monoclinic Ti4AlSn in C2/m
functional: r²SCAN
permittivity at 633 nm (ε1): 2.4
permittivity at 633 nm (ε2): 23

LaMgAu4Al2 in R-3m
functional: r²SCAN
permittivity at 633 nm (ε1): -9.5
permittivity at 633 nm (ε2): 15

Ca2Zn2GeSi in P-6m2
functional: r²SCAN
permittivity at 633 nm (ε1): 18
permittivity at 633 nm (ε2): 25

LuTiSi in P4/nmm
functional: r²SCAN
permittivity at 633 nm (ε1): 12
permittivity at 633 nm (ε2): 17